Simulation summary

| formula | symmetry | case | functional | remark | result |
|---|---|---|---|---|---|
| Mg24PN15 | No. 148 | - | r²SCANh | - | magnetic moment 0.0 μB per atom |
| half-Heusler VCoGe | - | - | DFT-r2SCAN | - | magnetic moment 0.0 μB per atom |
| Cs10Ag5MnTa4Te20 | No. 15 | - | DFT-HSE06 | - | calculated band gap E_g 0.7 eV |
| Ge(SO4)2 | No. 14 | - | a search for surface states (r²SCAN) | may differ on a face or cut of like energy | calculated total extent of surface states into the band gap 1.22 eV; calculated in-gap extent of occupied surface states above the bulk VBM 1.22 eV; calculated extent of unoccupied surface states into the band gap 0.00 eV |
| SrAl2ThO6 | No. 139 | - | DFT-r2SCAN | - | modulus of rigidity 132 GPa; modulus of elasticity 323 GPa |
| Cs3BiO | No. 8 | - | r²SCAN+rVV10 | - | volumetric mass density 5.19 g cm⁻³; signed distance to the hull of all other phases (positive above) 25 meV atom⁻¹; cohesive energy 2.53 eV/atom |
| CsTi4W6In4 | No. 123 | - | r²SCAN+rVV10 | - | Wulff-averaged surface energy 0.84 J m-2; Wulff area ratio A_{hkl}/A_total for the dominant form 60 %; elongation of the Wulff shape 1 |
| Sr3BrCl5 | C2/m | (10-1) surface | r²SCAN+rVV10 | - | ionization potential 7.1 eV |